Simulation summary

Q: What does r²SCAN give for monoclinic CdZn<sub>2</sub>O<sub>3</sub> (cadmium zinc oxide) (space group #9)?
A: The elastic constant (C11) is 191 GPa, the elastic constant (C12) is 116 GPa, the elastic constant (C13) is 96.4 GPa, the elastic constant (C22) is 193 GPa, the elastic constant (C23) is 101 GPa and the elastic constant (C33) is 192 GPa.

Task: estimate the r2SCAN+rVV10 result for monoclinic Cu<sub>5</sub>Sn<sub>2</sub>Te<sub>7</sub> (copper tin telluride) (space group #5).
Answer: elastic constant (C11) 86.1 GPa, elastic constant (C12) 47.0 GPa, elastic constant (C13) 38.4 GPa, elastic constant (C22) 74.6 GPa, elastic constant (C23) 49.4 GPa and elastic constant (C33) 82.5 GPa

Task: estimate the r²SCAN result for Ca2RhCuSn4 (space group Amm2).
Answer: elastic constant (C44) 26.5 GPa, elastic constant (C55) 18.5 GPa and elastic constant (C66) 54.1 GPa

Q: What does r²SCAN give for cubic Pd<sub>6</sub>Zn<sub>2</sub>B (palladium zinc boride) (space group #225)?
A: The elastic constant (C11) is 217 GPa, the elastic constant (C12) is 145 GPa and the elastic constant (C44) is 63.4 GPa.

Q: What does r2SCAN+rVV10 give for Ca4ScSe5 (space group I4/mmm)?
A: The elastic constant (C11) is 110 GPa, the elastic constant (C12) is 49.9 GPa, the elastic constant (C13) is 18.5 GPa, the elastic constant (C33) is 137 GPa, the elastic constant (C44) is 31.3 GPa and the elastic constant (C66) is 60.7 GPa.

Task: estimate the r²SCAN result for tetragonal Hf-Mn-Zn compound Hf<sub>5</sub>MnZn<sub>4</sub> (space group #123).
Answer: elastic constant (C11) 204 GPa, elastic constant (C12) 96.7 GPa, elastic constant (C13) 109 GPa, elastic constant (C33) 166 GPa, elastic constant (C44) 84.4 GPa and elastic constant (C66) 87.5 GPa

Task: estimate the r²SCAN result for orthorhombic Mg-Rh-Cu compound Mg<sub>6</sub>Rh<sub>5</sub>Cu (space group #71).
Answer: elastic constant (C11) 206 GPa, elastic constant (C12) 94.3 GPa, elastic constant (C13) 59.2 GPa, elastic constant (C22) 166 GPa, elastic constant (C23) 92.1 GPa and elastic constant (C33) 207 GPa

Task: estimate the r²SCAN result for La2Ni2Ge (space group C2/c).
Answer: elastic constant (C11) 116 GPa, elastic constant (C12) 68.4 GPa, elastic constant (C13) 56.5 GPa, elastic constant (C22) 116 GPa, elastic constant (C23) 73.1 GPa and elastic constant (C33) 125 GPa

Task: estimate the r²SCAN result for cubic Mg<sub>3</sub>Ni<sub>20</sub>B<sub>6</sub> (magnesium nickel boride) (space group #225).
Answer: elastic constant (C11) 337 GPa, elastic constant (C12) 154 GPa and elastic constant (C44) 99.3 GPa

Q: What does r²SCAN give for CrNb3Se6 (space group P6322)?
A: The elastic constant (C11) is 168 GPa, the elastic constant (C12) is 42.8 GPa, the elastic constant (C13) is 33.3 GPa, the elastic constant (C33) is 107 GPa and the elastic constant (C44) is 56.5 GPa.

Q: What does r²SCAN give for La3Ag2Al9 (space group Immm)?
A: The elastic constant (C44) is 52.4 GPa, the elastic constant (C55) is 60.0 GPa and the elastic constant (C66) is 55.0 GPa.

Q: What does r²SCAN give for α-AgSO<sub>4</sub> (space group #15)?
A: The elastic constant (C44) is 12.4 GPa, the elastic constant (C55) is 16.8 GPa, the elastic constant (C66) is 14.8 GPa, the elastic constant (C15) is -0.2 GPa, the elastic constant (C25) is -1.7 GPa and the elastic constant (C35) is -5.2 GPa.

Q: What does r²SCAN give for Ho(CH3ON)2(HCO2)3 (space group C2)?
A: The elastic constant (C46) is 0.8 GPa.

Task: estimate the r²SCAN result for Cu2As2O7 (space group C2/c).
Answer: elastic constant (C44) 63.7 GPa, elastic constant (C55) 47.7 GPa, elastic constant (C66) 23.9 GPa, elastic constant (C15) 7.3 GPa, elastic constant (C25) 18.5 GPa and elastic constant (C35) 44.3 GPa

Q: What does r²SCAN give for monoclinic Rb<sub>3</sub>PuO<sub>4</sub>(OH)<sub>2</sub>·H<sub>2</sub>O (space group #14)?
A: The elastic constant (C11) is 38.9 GPa, the elastic constant (C12) is 16.3 GPa, the elastic constant (C13) is 22.0 GPa, the elastic constant (C22) is 47.2 GPa, the elastic constant (C23) is 25.8 GPa and the elastic constant (C33) is 50.9 GPa.

Task: estimate the r²SCAN result for rhombohedral Ce-Co-Al compound Ce<sub>2</sub>Co<sub>15</sub>Al<sub>2</sub> (space group #166).
Answer: elastic constant (C11) 243 GPa, elastic constant (C12) 132 GPa, elastic constant (C13) 93.2 GPa, elastic constant (C33) 260 GPa, elastic constant (C44) 41.1 GPa and elastic constant (C14) -15.0 GPa

Q: What does r²SCAN give for monoclinic Ta-Rh-Ir-Sn compound Ta<sub>2</sub>RhIrSn<sub>2</sub> (space group #6)?
A: The elastic constant (C46) is 6.6 GPa.

Q: What does r²SCAN give for parkerite (Ni<sub>3</sub>Bi<sub>2</sub>S<sub>2</sub>)?
A: The elastic constant (C46) is 6.1 GPa.

Task: estimate the r²SCAN result for tetragonal MgRuNbO<sub>6</sub> (magnesium ruthenium niobium oxide) (space group #102).
Answer: elastic constant (C11) 238 GPa, elastic constant (C12) 170 GPa, elastic constant (C13) 125 GPa, elastic constant (C33) 393 GPa, elastic constant (C44) 83.3 GPa and elastic constant (C66) 188 GPa

Task: estimate the r²SCAN result for hexagonal La<sub>3</sub>ZnAl<sub>3</sub>Ge<sub>2</sub> (lanthanum zinc aluminum germanide) (space group #189).
Answer: elastic constant (C11) 82.5 GPa, elastic constant (C12) 66.1 GPa, elastic constant (C13) 53.6 GPa, elastic constant (C33) 130 GPa and elastic constant (C44) 65.7 GPa

Task: estimate the r²SCAN result for monoclinic Ca-Pt-Ga compound Ca<sub>3</sub>Pt<sub>3</sub>Ga<sub>8</sub> (space group #12).
Answer: elastic constant (C44) 49.2 GPa, elastic constant (C55) 33.8 GPa, elastic constant (C66) 32.5 GPa, elastic constant (C15) -5.2 GPa, elastic constant (C25) -22.2 GPa and elastic constant (C35) 9.7 GPa

Q: What does r²SCAN give for orthorhombic Y-Fe-Al compound YFeAl<sub>2</sub> (space group #63)?
A: The elastic constant (C44) is 59.3 GPa, the elastic constant (C55) is 84.1 GPa and the elastic constant (C66) is 48.3 GPa.

Q: What does r²SCAN give for triclinic Dy<sub>2</sub>Te<sub>4</sub>SO<sub>14</sub> (space group #2)?
A: The elastic constant (C11) is 167 GPa, the elastic constant (C12) is 27.6 GPa, the elastic constant (C13) is 21.9 GPa, the elastic constant (C22) is 74.1 GPa, the elastic constant (C23) is 43.2 GPa and the elastic constant (C33) is 92.9 GPa.

Q: What does r²SCAN give for orthorhombic SrF<sub>2</sub> (strontium fluoride) (space group #62)?
A: The elastic constant (C11) is 118 GPa, the elastic constant (C12) is 43.1 GPa, the elastic constant (C13) is 51.7 GPa, the elastic constant (C22) is 114 GPa, the elastic constant (C23) is 54.4 GPa and the elastic constant (C33) is 140 GPa.